Compound & Space group & Case & Theory & Calculated band-gap energy [eV] \\
\hline
HfAgF$_6$ (hafnium silver fluoride) & P4/mmm & ordered, space group P4/mmm, 33% unlike pairs & GGA-PBEsol & 0.00 \\